Calculated properties

We ran r2SCAN+D3(BJ) on SnS2 [P2_1/c] and found that its electron band mass is 0.32 m₀.
When BaCuSbTe3 [P2_1/m] is calculated with DFT (r2SCAN), the electron band mass is 0.23 m₀.
When C5FeO5 [C2/c] (2 GPa) is calculated with SOGGA, the electron band mass is 3.91 m₀.
When ordered Ba0.5Sr0.5Bi2O6 [C2/m] (+1.6% isotropic strain within the (001) plane) is calculated with mBJ, the electron band mass is 0.65 m₀.
We ran GLLB-SC on Ba2CaAs2 [Ibam] and found that its electron band mass is 0.38 m₀.
When InTlF6 [R-3] (using the InRhF6 cell parameters) is calculated with DFT-PBEsol, the electron band mass is 0.48 m₀.
We ran r2SCAN+rVV10 on C7H10Se5 [P1] (remark: doubtful) and found that its electron band mass is 3.59 m₀.
When C6Cl4O2 [P21/c] (+1.5% biaxial strain in the (001) plane) is calculated with rVV10 (remark: doubtful), the electron band mass is 3.76 m₀.
When ordered K2LiAl0.5Ga0.5P2 [I222] (+0.75% isotropic strain within the (001) plane) is calculated with DFT (r2SCAN), the electron band mass is 0.66 m₀.
When rhombohedral BiFeO3 [R3c] (+1.8% shear strain between [1-100] and [11-20]) is calculated with hybrid DFT (HSE06), the electron band mass is 2.06 m₀.
We ran DFT (LDA) on ordered Cd0.6Zn0.4S0.2Te0.8 [Cm] (2 GPa) and found that its electron band mass is 0.07 m₀.
We ran r2SCAN+D3(BJ) on CB4Cl6O [R3m] (1.5 GPa) and found that its electron band mass is 2.75 m₀.